First-principles data

MS2 run on KSrAs in F-43m finished: enthalpy of formation = -0.78 eV per atom